Simulation summary

With r²SCAN, we obtain for Mn4H9 (R-3m) a calculated band-gap energy of 0.0 eV. Calculations on RbMn2TcN4 (I-42m) with PBE0 yield a magnetization M of 0.0 μB per atom.